Computed values

We ran RPBE ΔSCF on r2SCAN+rVV10 geometries on a surface Ta atom (bonded to 3 N, and to Cl and Mo of the adsorbate; 0.1 Å above the adsorbate-free surface's top heavy atom) beside reacted MoCl5 (split into Cl2Mo (on Ta) and 3 × Cl (on Ta)) on bare θ-TaN(0001), ending in Ta (coverage 1.12 per nm²) (remark: its lab check passed, but had no case like this; the surface is metastable, as it has a lower form; its calibration, in a metal, may not carry over; other products may be lower) and found that its core-level Ta 4f7/2 binding energy (from the Fermi level, calibrated to one measured line) is 22.81 eV. We ran HSE06 ΔSCF on r2SCAN+rVV10 geometries on a Cl atom (bonded to Ti, and to Ga of the surface; one of 4 alike) of intact adsorbed TiCl4 on pristine GaN (10-10) facet (adsorbed at a surface density of 1.01 × 10¹⁴ per cm²) (remark: not checked against measurements; partly dissociated, with a bond stretched by over 18%) and found that its core-level Cl 2p3/2 binding-energy shift (relative to Cl bonded to Ti in gaseous TiCl4) is -2.22 eV. We ran binary-encounter-Bethe (BEB) theory on G0W0 levels//ωB97X-D3(BJ) on gaseous GaMe2(OAc) (name: (acetato)dimethylgallium) (remark: not checked against measurements) and found that its electron-impact ionization rate coefficient (Maxwellian electrons, kT = 2 eV) is 2.7e-16 m³/s, its electron-impact ionization rate coefficient (Maxwellian electrons, kT = 3 eV) is 2.5e-15 m³/s, its electron-impact ionization rate coefficient (Maxwellian electrons, kT = 5 eV) is 1.9e-14 m³/s and its electron-impact ionization rate coefficient (Maxwellian electrons, kT = 10 eV) is 1.1e-13 m³/s. We ran HSE on the point defect K_{Ge} in tetragonal germanium oxide (remark: a further charge may be stable) and found that its highest stable charge is 2 e and its lowest stable charge is -3 e. When an O atom (bonded to 1 Ga and 3 Zn; 3.12 Å from the defect) at an O vacancy holding two H (charge 0; as two H on metals; the missing O was bonded to 4 Zn; nearest metals Zn at 1.6 Å, Zn at 2.1 Å, Zn at 2.1 Å, Zn at 2.7 Å and Zn at 3.5 Å) in amorphous oxide of Ga and Zn in the atomic ratio 1:5 is calculated with r²SCAN (remark: such values missed their lab check; a learned potential made the glass; includes a lasting rearrangement of the glass), the quadrupole coupling C_Q of ¹⁷O is -2.50 MHz and the field-gradient asymmetry η is 0.68. When the oxygen-vacancy–hydrogen complex near the interface of Al2O3-capped GaN(0001) (Al2O3/GaN interface #1 (Ga-polar, (0001)), 1.1 Å on the amorphous Al2O3 side) is calculated with HISS (remark: one site in one model; includes a wider rearrangement of the stack; not checked against measurements), the binding energy (positive if bound) relative to a free H atom (charge +1 before and after) is 3.65 eV. We ran ωB97M-V//ωB97X-D3(BJ) on the gas-phase dissociation BCl2(hmds)⁻ → BCl2 + hmds⁻ (hmds: bis(trimethylsilyl)amido) (remark: not checked against measurements; the ion is at best metastable; a dipole-bound anion wouldn't show in this basis) and found that its dissociation energy at 0 K is 3.06 eV. When interstitial La in amorphous GeO2 (defect charge +1, ensemble average over cells) is calculated with r²SCAN (remark: a learned potential made the glass; charge or spin leaves the guest in some cells), the Bader charge of La (at the transition state of migration) is 2.29 e, the net spin moment (at the transition state of migration) is 0.0 μB, the distance from La to its nearest atom (at the transition state of migration) is 2.10 Å and the strain energy of the glass (at the transition state of migration) is 7.76 eV. When the point defect Na_{In} in ordered In0.25Al0.75P (P-43m, no. 215) (ordered structure, atoms exchanged with the bulk elements) is calculated with HSE (remark: not checked against measurements), the formation energy with Fermi level in mid gap is 2.47 eV, the most stable charge with Fermi level in mid gap is -2 e, the formation energy with Fermi level at valence band top (charge +1) is 2.85 eV, the formation energy with Fermi level at valence band top (charge 0) is 3.10 eV, the formation energy with Fermi level at valence band top (charge -1) is 3.78 eV and the formation energy with Fermi level at valence band top (charge -2) is 4.87 eV. When one impact of a neutral 25 eV Ar atom on initially bare TiN(100), after adding 8.4 O per nm² (incident along the normal, on a line that passes 1.91 Å from O 0.2 Å above the top and 0.89 Å from N 2.0 Å below the top, slab at 0 K, at the moment of the greatest force on the projectile) is calculated with r2SCAN+rVV10 on r2SCAN geometries (remark: not checked against measurements; one trajectory, not a mean), the potential energy (relative to the slab at rest and the projectile far away) is 14.35 eV. We ran r²SCAN on a hydroxyl's H at an O vacancy holding two H (charge +2) in amorphous indium gallium zinc oxide with an atomic ratio of In:Ga:Zn = 4:1:1 (remark: such values missed their lab check, which had only other elements; a learned potential made the glass; some sites aren't minima in HSE06; some sites include a lasting rearrangement of the glass) and found that its size of the quadrupole coupling C_Q of ²H (mean over 7 sites) is 0.234 MHz, its size of the quadrupole coupling C_Q of ²H (lowest of 7 sites) is 0.165 MHz, its size of the quadrupole coupling C_Q of ²H (highest of 7 sites) is 0.300 MHz and its scatter (1σ) of the size of the quadrupole coupling C_Q of ²H (over 7 sites) is 0.051 MHz. We ran r²SCAN on H_{i}–H_{i} in aluminum arsenide (AlAs) (defect charge of 0) (remark: such values missed their lab check; one k-point can split like atoms by about 0.3 eV) and found that its initial-state As 3d binding-energy shift from the perfect crystal (mean over 2 atoms 2.8 Å from the defect's centre) is 0.05 eV and its initial-state As 3d binding-energy shift from the perfect crystal (mean over 4 atoms 2.9 Å from the defect's centre) is -0.03 eV. We ran r2SCAN+rVV10 on S-adsorbed Mo(211) (θ = 1.0 S/nm², initially adsorbate-free surface) (0.97 nm² slab cell) (remark: from a provisional projection; r2SCAN+rVV10's magnetism here may be an artefact) and found that its mean ICOHP of the intact back bonds to Mo before the modification (surface Mo bonded to 1 S of the added atoms) is -2.32 eV and its mean ICOHP of the intact back bonds to Mo after the modification (surface Mo bonded to 1 S of the added atoms) is -2.19 eV. When V_{Ga}–Si_{Ga} in gallium(III) phosphide (GaP) (charge +1, spin 3/2, about Cs symmetry, nucleus: P with 4 Ga at 2.36 to 2.37 Å, 6.7 Å from the atom with the most spin, mean of 2 alike) is calculated with DD-PBE0 on HSE06 geometries (remark: the ground state is unsure; the isotropic part lacks core polarization), the isotropic ³¹P hyperfine coupling a is 11.6 MHz and the axial ³¹P hyperfine coupling b (A∥ = a + 2b) is 6.32 MHz. We ran RPBE on Ca2Pt2Cd (Immm) (remark: not checked against measurements) and found that its product ρλ of resistivity and mean free path (constant mean free path, along a) is 12.3 ×10⁻¹⁶ Ω m², its product ρλ of resistivity and mean free path (constant mean free path, along b) is 14.1 ×10⁻¹⁶ Ω m², its product ρλ of resistivity and mean free path (constant mean free path, along c) is 21.9 ×10⁻¹⁶ Ω m² and its product ρλ of resistivity and mean free path (constant mean free path, averaged over directions) is 15.2 ×10⁻¹⁶ Ω m². We ran ωB97X-D3(BJ) on gaseous Ru(CH3CH2O)Cp(CO)2 and found that its dipole moment is 3.71 D. When H ingress at the Si-terminated (10-12) face of TaSi2 (inward hop of the weakest-bound adsorbed H (9.8 nm⁻², 10/cell) from its most stable surface site to the most stable site ≤2.15 Å under the surface, other adatoms remaining on top, no tunneling) is calculated with rev-vdW-DF2 + harmonic transition-state theory (remark: not checked against measurements; metastable, as a structure with another adatom moved lies lower), the log10 of the rate constant in s⁻¹ (200 °C) is 0.9, the log10 of the rate constant in s⁻¹ (300 °C) is 3.0 and the log10 of the rate constant in s⁻¹ (400 °C) is 4.6. When Fe on Ga's site at the As core of the perfect 60° dislocation in GaAs (F-43m) (Burgers vector 1/2⟨110⟩, line along ⟨110⟩, glide plane (111), core structure: glide set, with a 5/7 ring and a single period, one defect per 16.0 Å of line) is calculated with dielectric-dependent r2SCAN hybrid on r2SCAN geometries (remark: the same calculation in r2SCAN missed its lab check in Si; includes the potential of a charged line, which depends on the cell), the binding energy to the dislocation (positive if they attract, charge -1) is 0.40 eV. We ran ωB97M-V/SMD//B3LYP-D4 on Si(OH)3-OH + OH⁻ in water (Si-O bond cleavage) (1 M etchant, 6 more waters treated explicitly, associative channel) (remark: this method missed its lab check) and found that its gas-phase electronic part of the Gibbs energy barrier at 25 °C is 30.0 kJ/mol, its continuum solvation part of the Gibbs energy barrier at 25 °C is 22.7 kJ/mol, its zero-point part of the Gibbs energy barrier at 25 °C is -0.7 kJ/mol, its thermal enthalpy part of the Gibbs energy barrier at 25 °C is -2.8 kJ/mol and its entropic (-TΔS) part of the Gibbs energy barrier at 25 °C is 7.1 kJ/mol. When the transition state of the gas-phase insertion SiF4 + SiHCl → SiHClFSiF3 (singlet path) is calculated with ωB97X-D3(BJ), the Si-F distance (breaking bond) is 1.71 Å, the Si-F Mayer bond order (breaking bond) is 0.77, the Si-Si distance (forming bond) is 2.46 Å, the Si-Si Mayer bond order (forming bond) is 0.63, the Si-F distance (forming bond) is 2.05 Å and the Si-F Mayer bond order (forming bond) is 0.36. We ran optB88-vdW//rev-vdW-DF2 on Ir(MeCp) adsorbed on Ir(111) precovered with 3.7 N per nm² (slab cell with a surface area of 1.61 nm²) (remark: the same calculation in rev-vdW-DF2 missed its lab check on clean surfaces) and found that its formation energy (against Ir(s), CH4(g) and H2(g)) is 5.24 eV. We ran GGA-PBEsol on the band of the bend of OH bonded to two Hf (the lower in wavenumber of 2 such; 2 modes per cell) at the reacting site after the step O-H* + MoF6 → O-MoF5* + HF on hydroxylated monoclinic HfO2(-111), with 2.3 terminal OH and 2.3 bridging OH per nm² (1.3 nm² cell) (remark: not checked against measurements; other bonds also changed, which the equation doesn't show; the product may have lower forms; rough, from few k-points) and found that its infrared intensity (per cell, summed over both in-plane directions) is 400 km/mol. When H interstitial in amorphous In-Zn-O (In:Zn = 2:1) (N = 168 atoms, sample 6, EF − E_CBM = 0, with respect to ½H2) is calculated with HSE (remark: a learned potential made the glass; the activation energy is too high, to judge by measurements; corrected for the glass's own relaxation), the lowest formation energy plus long-range migration barrier (charge +1) is -0.28 eV. We ran r²SCAN on a Zn atom (bonded to 4 O; 3.26 Å from the defect) at an O vacancy (charge +2; the missing O was bonded to 1 In and 2 Ga; nearest metals Ga at 2.4 Å, In at 2.5 Å, Ga at 2.5 Å, Zn at 2.9 Å and Zn at 3.3 Å) in amorphous indium gallium zinc oxide with an atomic ratio of In:Ga:Zn = 1:3:2 (remark: not checked against measurements; a learned potential made the glass; without the cell's charged background, about 0.2 eV higher per unit of positive charge; with the core hole its sign may differ) and found that its initial-state Zn 1s binding-energy shift (relative to its element's mean in the defect-free film) is -0.31 eV and its initial-state Zn 1s binding-energy shift (relative to the same atom without the defect) is -0.17 eV.